DFT results

formula; system; theory; remark; result
amorphous indium zinc oxide with an atomic In:Zn ratio of 1:3; "O atom (bonded to 1 In and 3 Zn; to 1 In and 4 Zn without the defect; 1.76 Å from the defect) at interstitial H (charge -1; as a hydroxyl; nearest metals Zn at 2.3 Å, Zn at 2.4 Å, Zn at 2.5 Å, Zn at 2.5 Å and Zn at 2.5 Å)"; LAK on r²SCAN geometries; "such values missed their lab check; a learned potential made the glass; it may ionize in a larger cell; metals trap two of the electrons, and in HSE06 such forms are almost never as stable as charge +1"; oxygen-17 quadrupolar coupling C_Q 3.11 MHz
amorphous indium gallium oxide with an atomic In:Ga ratio of 1:5; "O atom (bonded to 1 In and 2 Ga; 2.44 Å from the defect) at an O vacancy with one H 3.0 Å away (charge -1; as H on metal; the missing O was bonded to 3 Ga; the metals nearest to the vacant site are Ga at 1.4 Å, Ga at 1.7 Å, Ga at 2.2 Å, Ga at 3.5 Å and Ga at 3.5 Å)"; r2SCAN meta-GGA; "such values missed their lab check; a learned potential made the glass; metals trap two of the electrons, and in HSE06 such forms are almost never as stable as charge +1; includes a lasting rearrangement of the glass"; "oxygen-17 quadrupolar coupling C_Q 4.58 MHz; ηQ 0.03"
amorphous InGaZnO_x (In/Ga/Zn molar ratio 2/3/1); "O atom (bonded to 2 Ga and 1 Zn; 2.76 Å from the defect) at interstitial H (charge -1; as a hydroxyl; nearest metals Zn at 2.3 Å, Ga at 2.5 Å, In at 2.7 Å, In at 3.0 Å and Ga at 3.1 Å)"; LAK on r²SCAN geometries; "such values missed their lab check; a learned potential made the glass; it may ionize in a larger cell; metals trap two of the electrons, and in HSE06 such forms are almost never as stable as charge +1; includes a lasting rearrangement of the glass"; oxygen-17 quadrupolar coupling C_Q 4.69 MHz
amorphous Ga-Zn oxide (Ga:Zn = 1:1); "O atom (bonded to 2 Ga and 1 Zn; to 2 Ga and 2 Zn without the defect; 2.70 Å from the defect) at an O vacancy (charge +2; the missing O was bonded to 2 Ga and 1 Zn; nearest metals Ga at 2.0 Å, Ga at 2.4 Å, Zn at 2.7 Å, Ga at 3.5 Å and Ga at 3.7 Å)"; HSE06 on r²SCAN geometries; "such values missed their lab check; a learned potential made the glass"; oxygen-17 quadrupolar coupling C_Q 5.23 MHz
amorphous In-Ga oxide (In:Ga = 1:1); "O atom (bonded to 1 In and 2 Ga; 3.41 Å from the defect) at interstitial H (charge +1; as a hydroxyl; nearest metals In at 2.5 Å, Ga at 2.7 Å, In at 2.7 Å, In at 2.8 Å and Ga at 2.9 Å)"; HSE06 on r²SCAN geometries; "such values missed their lab check; a learned potential made the glass"; oxygen-17 quadrupolar coupling C_Q 5.98 MHz
amorphous InGaZnO_x (In/Ga/Zn molar ratio 1/1/2); "O atom (bonded to 1 Ga and 2 Zn; 2.84 Å from the defect) at an O vacancy holding two H (charge 0; as two H on metals; the missing O was bonded to 1 Ga and 2 Zn; nearest metals Ga at 1.9 Å, Zn at 1.9 Å, Zn at 2.1 Å, Zn at 3.1 Å and Ga at 3.3 Å)"; LAK on r²SCAN geometries; "such values missed their lab check; a learned potential made the glass"; oxygen-17 quadrupolar coupling C_Q -2.47 MHz
amorphous In-Zn oxide (In:Zn = 1:5); "O atom (bonded to 1 In and 3 Zn; 2.56 Å from the defect) at interstitial H (charge -1; as H on metal; nearest metals In at 1.8 Å, Zn at 1.8 Å, Zn at 2.8 Å, Zn at 2.9 Å and Zn at 3.0 Å)"; HSE06 on r²SCAN geometries; "such values missed their lab check; a learned potential made the glass; usually not the lowest form at this charge"; oxygen-17 quadrupolar coupling C_Q 2.46 MHz
amorphous In-Ga-Zn oxide (In:Ga:Zn = 1:2:1); "O atom (bonded to 2 In, 1 Ga and 1 Zn; 2.68 Å from the defect) at an O vacancy (charge 0; the missing O was bonded to 2 In and 1 Ga; nearest metals Zn at 1.5 Å, Ga at 1.8 Å, In at 2.2 Å, In at 2.4 Å and In at 3.7 Å)"; r2SCAN meta-GGA; "such values missed their lab check; a learned potential made the glass; the sign means little, as η is near 1"; "oxygen-17 quadrupolar coupling C_Q -4.02 MHz; ηQ 0.92"
amorphous indium zinc oxide with an atomic In:Zn ratio of 2:1; "O atom (neighbours Zn at 1.94 Å (which has 4 O), Zn at 1.95 Å (4 O), In at 2.01 Å (5 O); 2.44 Å from the defect) at an O vacancy holding two H (charge 0; as two H on metals; the missing O was bonded to 1 In and 2 Zn; nearest metals Zn at 2.0 Å, In at 2.1 Å, Zn at 2.3 Å, In at 3.4 Å and In at 3.4 Å)"; LAK on r²SCAN geometries; "such values missed their lab check; a learned potential made the glass"; "oxygen-17 quadrupolar coupling C_Q 4.95 MHz; ηQ 0.53"
amorphous Ga2O3; "O atom (bonded to 3 Ga; 2.55 Å from the defect) at an O vacancy holding one H (charge -1; as H on metal; the missing O was bonded to 3 Ga; nearest metals Ga at 1.4 Å, Ga at 1.7 Å, Ga at 2.1 Å, Ga at 3.1 Å and Ga at 3.5 Å)"; r2SCAN meta-GGA; "such values missed their lab check; a learned potential made the glass; metals trap two of the electrons"; "oxygen-17 quadrupolar coupling C_Q 5.15 MHz; ηQ 0.37"
amorphous Ga-Zn oxide (Ga:Zn = 1:5); O atom (bonded to 1 Ga and 3 Zn at 1.94 to 2.14 Å), defect-free, quenched sample 6; HSE06 on r²SCAN geometries; "such values missed their lab check; a learned potential made the glass"; oxygen-17 quadrupolar coupling C_Q 2.26 MHz
amorphous In-Ga-Zn oxide (In:Ga:Zn = 1:4:1); "O atom (bonded to 3 Ga; 1.97 Å from the defect) at interstitial H (charge +1; as a hydroxyl; nearest metals Ga at 2.5 Å, Ga at 2.6 Å, Ga at 2.6 Å, Ga at 3.1 Å and Ga at 3.2 Å)"; HSE06 on r²SCAN geometries; "such values missed their lab check; a learned potential made the glass"; oxygen-17 quadrupolar coupling C_Q 4.95 MHz